{"compound": "methyl-terminated amorphous SiO2 with residual OH (2.8 Si-CH3 and 1.4 OH per nm²), a model of SiOCH", "system": "HfCl4 adsorbed on a full inhibitor layer of bis(dimethylamino)dimethylsilane (bound by SiMe2(NMe2)2 + H* → SiC4H12N* + C2H7N; 0.7 per nm²), 1.45 nm² supercell, gas pressure 10 Pa", "method": "transition-state theory on optB88-vdW//r²SCAN+rVV10", "remark": "not checked against measurements; one patch of a glass that a learned potential made; the slab may have a lower form; with estimated vibrations", "log10 of the equilibrium fractional coverage by the intact molecule at 250 °C, ignoring reactions": -7.2}
{"compound": "a-Si3N4 surface bearing 4.3 NH2 groups and 4.3 NH groups per nm²", "system": "Hf(NO3)4 adsorbed on a full inhibitor layer of acetylacetone (enol) (bound by Hacac + NH2* → C5H7O2* + NH3; 3.4 per nm²), 1.16 nm² supercell, gas pressure 10 Pa", "method": "transition-state theory on optB88-vdW//r²SCAN+rVV10", "remark": "not checked against measurements; one patch of a glass that a learned potential made; the slab has a lower form; with estimated vibrations", "log10 of the equilibrium fractional coverage by the intact molecule at 250 °C, ignoring reactions": -1.0}
{"compound": "bare W(110)", "system": "(cyclopentadienyl)tris(dimethylamido)hafnium adsorbed on a full inhibitor layer of hexafluoroacetylacetone (enol) (bound by Hhfac → C5HO2F6* + ½ H2; 2.0 per nm²), less one molecule per cell,, 1.48 nm² cell, gas at 10 Pa", "method": "transition-state theory on rev-vdW-DF2//r²SCAN+rVV10", "remark": "not checked against measurements; with estimated vibrations", "log10 of the equilibrium fractional coverage by the intact molecule at 250 °C, ignoring reactions": 0.0}
{"compound": "clean TiN(100)", "system": "dicarbonyl(methylcyclopentadienyl)(nitrosyl)molybdenum adsorbed on a full inhibitor layer of acetic acid (bound by AcOH → C2H3O2* + ½ H2; 5.6 per nm²), 1.78 nm² supercell, gas pressure 10 Pa", "method": "transition-state theory on optB88-vdW//r²SCAN+rVV10", "remark": "not checked against measurements; with estimated vibrations", "log10 of the equilibrium fractional coverage by the intact molecule at 250 °C, ignoring reactions": -9.0}
{"compound": "amorphous HfO2 with 6.7 OH/nm²", "system": "(cyclopentadienyl)tris(dimethylamido)hafnium adsorbed on a full inhibitor layer of ethanethiol (bound by EtSH + OH* → C2H5S* + H2O; 3.3 per nm²), 1.19 nm² supercell, gas pressure 10 Pa", "method": "transition-state theory on r²SCAN+rVV10", "remark": "not checked against measurements; one patch of a glass that a learned potential made; with estimated vibrations", "log10 of the equilibrium fractional coverage by the intact molecule at 250 °C, ignoring reactions": -7.6}
{"compound": "4H-SiC(0001), with one H on each top Si atom", "system": "bis(ethylcyclopentadienyl)ruthenium adsorbed, 0.98 nm² cell, gas at 10 Pa", "method": "transition-state theory on rev-vdW-DF2//r²SCAN+rVV10", "remark": "not checked against measurements; crowded by its periodic images; on the hexagonally stacked one of this polytype's two terraces", "log10 of the equilibrium fractional coverage by the intact molecule at 250 °C, ignoring reactions": -7.6}
{"compound": "hydroxylated m-ZrO2(-111) with 4.5 bridging OH/nm²", "system": "H2O adsorbed on a full inhibitor layer of acetylacetone (enol) (bound by Hacac + OH* → C5H7O2* + H2O; 3.0 per nm²), 1.33 nm² supercell, gas pressure 10 Pa", "method": "transition-state theory on r²SCAN+rVV10", "remark": "this method missed its lab check on layers' densities and losses", "log10 of the equilibrium fractional coverage by the intact molecule at 250 °C, ignoring reactions": -4.6}
{"compound": "amorphous TiO2 with 4.1 OH per nm²", "system": "Mo(CO)6 adsorbed, 1.46 nm² cell, gas at 10 Pa", "method": "transition-state theory on r²SCAN+rVV10", "remark": "not checked against measurements; one patch of a glass that a learned potential made", "log10 of the equilibrium fractional coverage by the intact molecule at 250 °C, ignoring reactions": -6.9}
{"compound": "amorphous Al2O3 with 7.2 OH/nm²", "system": "SiH3Cl adsorbed, 1.11 nm² supercell, gas pressure 10 Pa", "method": "transition-state theory on HSE06-D3(BJ)//r²SCAN+rVV10", "remark": "not checked against measurements; includes a surface proton's move; one patch of a glass that a learned potential made; the slab has a lower form", "log10 of the equilibrium fractional coverage by the intact molecule at 250 °C, ignoring reactions": -2.7}
{"compound": "bare Mo(110) surface", "system": "MoOCl4 adsorbed on a full inhibitor layer of 3-hexyne (bound by hexyne → C6H9* + ½ H2; 3.3 per nm²), less one molecule per cell,, 1.54 nm² supercell, gas pressure 10 Pa", "method": "transition-state theory on r²SCAN+rVV10", "remark": "not checked against measurements; with estimated vibrations", "log10 of the equilibrium fractional coverage by the intact molecule at 400 °C, ignoring reactions": 0.0}
{"compound": "bare Ru(0001)", "system": "RuO4 adsorbed on a full inhibitor layer of 2,2,6,6-tetramethyl-3,5-heptanedione (enol) (bound by Hthd → C11H19O2* + ½ H2; 1.9 per nm²), 1.57 nm² cell, gas at 10 Pa", "method": "transition-state theory on rev-vdW-DF2//r²SCAN+rVV10", "remark": "not checked against measurements; the adsorbed precursor is ionized, so this holds only at about one per cell; with estimated vibrations", "log10 of the equilibrium fractional coverage by the intact molecule at 250 °C, ignoring reactions": -3.8}
{"compound": "Cu2O(100) with 5.6 bridging OH per nm² (a model of copper's native oxide), carrying the product of RuCp2 → C10H9Ru* + H* (by C-H scission, and then H2O leaves to the gas, taking the surface's OH with it)", "system": "H2 adsorbed, 1.43 nm² supercell, gas pressure 10 Pa", "method": "transition-state theory on rev-vdW-DF2//r²SCAN+rVV10", "remark": "not checked against measurements; the precursor's own reaction is doubtful", "log10 of the equilibrium fractional coverage by the intact molecule at 250 °C, ignoring reactions": -7.4}